First-principles data

Task: estimate the r2SCAN with HSE06 band edges result for the point defect Si<sub>C</sub> in C<sub>2</sub>Ca in I4/mmm, no. 139 (remark: further charges may be stable).
Answer: transition level above valence band (+4/+2) 1.82 eV and transition level below conduction band (+4/+2) 0.79 eV

Q: What does r2SCAN with HSE06 band edges give for the point defect V<sub>S</sub> in InPS<sub>4</sub> in I-4, no. 82 (remark: further charges may be stable)?
A: The transition level above valence band (+2/0) is 0.87 eV, the transition level below conduction band (+2/0) is 2.63 eV, the transition level above valence band (0/-1) is 2.38 eV, the transition level below conduction band (0/-1) is 1.11 eV, the transition level above valence band (-1/-2) is 2.57 eV and the transition level below conduction band (-1/-2) is 0.92 eV.

Task: estimate the HSE06 result for the point defect Ga<sub>Ag</sub> in AgGaSeTe in Cc, no. 9 (remark: further charges may be stable).
Answer: transition level above valence band (+2/0) 0.80 eV and transition level below conduction band (+2/0) 0.50 eV

Task: estimate the HSE06 result for the point defect Ag<sub>Ba</sub> in Ag<sub>5</sub>Ba<sub>2</sub>LaS<sub>6</sub> in C2/m, no. 12.
Answer: transition level above valence band (0/-1) 0.06 eV and transition level below conduction band (0/-1) 2.19 eV

Q: What does r2SCAN with HSE06 band edges give for the point defect N<sub>O</sub> in GeO<sub>4</sub>Ti in Cmmm, no. 65 (Wyckoff site 4h, x = 0.2, y = 0, z = 0.5)?
A: The transition level above valence band (+1/0) is 0.32 eV, the transition level below conduction band (+1/0) is 2.58 eV, the transition level above valence band (0/-1) is 1.40 eV and the transition level below conduction band (0/-1) is 1.49 eV.

Task: estimate the r2SCAN with HSE06 band edges result for the point defect Mn<sub>Li</sub> in lithiowodginite (LiO<sub>8</sub>Ta<sub>3</sub>) (remark: further charges may be stable).
Answer: transition level above valence band (+5/+3) 0.35 eV, transition level below conduction band (+5/+3) 4.59 eV, transition level above valence band (+3/+2) 1.90 eV, transition level below conduction band (+3/+2) 3.04 eV, transition level above valence band (+2/+1) 2.38 eV and transition level below conduction band (+2/+1) 2.56 eV

Q: What does HSE06 give for a S<sub>P</sub>-Sn<sub>In</sub> pair in zincblende InP in F-43m, no. 216?
A: The transition level above valence band (+2/0) is 1.11 eV and the transition level below conduction band (+2/0) is 0.24 eV.

Q: What does r2SCAN give for a Nb<sub>Zr</sub>-V<sub>Zr</sub> pair in monoclinic O<sub>2</sub>Zr?
A: The transition level above valence band (-3/-4) is 4.06 eV.

Q: What does r2SCAN with HSE06 band edges give for the point defect O<sub>i</sub> in AgInO<sub>8</sub>W<sub>2</sub> in P2/c, no. 13 (remark: further charges may be stable)?
A: The transition level above valence band (+2/0) is 0.61 eV, the transition level below conduction band (+2/0) is 2.91 eV, the transition level above valence band (0/-2) is 2.04 eV and the transition level below conduction band (0/-2) is 1.48 eV.

Task: estimate the r2SCAN with HSE06 band edges result for the point defect Y<sub>Al</sub> in YAP (AlO<sub>3</sub>Y) (remark: further charges may be stable).
Answer: transition level above valence band (+1/0) 0.90 eV, transition level below conduction band (+1/0) 6.46 eV, transition level above valence band (0/-1) 6.67 eV, transition level below conduction band (0/-1) 0.69 eV, transition level above valence band (-1/-2) 6.92 eV and transition level below conduction band (-1/-2) 0.44 eV

Q: What does r2SCAN with HSE06 band edges give for the point defect S<sub>F</sub> in Ba<sub>3</sub>F<sub>10</sub>Hf in Cmcm, no. 63 (Wyckoff site 8g, x = 0.16, y = 0.6, z = 0.25) (remark: further charges may be stable)?
A: The transition level above valence band (+3/+2) is 2.55 eV, the transition level below conduction band (+3/+2) is 6.41 eV, the transition level above valence band (+2/+1) is 2.77 eV, the transition level below conduction band (+2/+1) is 6.18 eV, the transition level above valence band (+1/0) is 3.56 eV and the transition level below conduction band (+1/0) is 5.39 eV.

Task: estimate the DD-RSH-CAM result for the point defect V<sub>O</sub> in Ca<sub>3</sub>O<sub>6</sub>W in P2<sub>1</sub>/c, no. 14 (4e site (0.17, 0.18, 0.45)) (remark: further charges may be stable).
Answer: transition level above valence band (+2/+1) 4.82 eV, transition level below conduction band (+2/+1) 1.36 eV, transition level above valence band (+1/0) 4.88 eV and transition level below conduction band (+1/0) 1.30 eV